Computed values

extra In atom at an interstitial site near the amorphous Al2O3/amorphous InGa3Zn2O8 interface, 5.7 Å into the amorphous InGa3Zn2O8 from interface 2, bonded to 6 O at charge +3, bonded to 1 In + 3 O at charge +1 by HSE06 (remark: one site in one model) -> net spin moment (charge state +3) 0.00 μB, length of the In atom's shortest bond, to O (charge state +3) 2.120 Å, intrinsic atomic orbital (IAO) charge of the In atom (charge state +3) 1.22 e
(-111) face of monoclinic-phase HfO2 hydroxylated to 2.3 terminal and 2.3 bridging OH nm⁻² with 2.3 coadsorbed H2O nm⁻², C atom (in C4H10AlO; bonded to H, O and 2 C) of the adsorbed product of the step O-H* + AlMe2(OiPr) → O-AlMe(OiPr)* + CH4, adsorption density 0.76 nm⁻² by r2SCAN ΔSCF on r2SCAN+rVV10 geometries (remark: not checked against measurements; the product may have lower forms) -> core-level C 1s binding-energy shift (relative to C bonded to H, O and 2 C in gaseous AlMe2(OiPr)) -0.47 eV, initial-state part of the C 1s shift (relative to C bonded to H, O and 2 C in gaseous AlMe2(OiPr)) 0.74 eV, final-state (screening) part of the C 1s shift (relative to C bonded to H, O and 2 C in gaseous AlMe2(OiPr)) -1.21 eV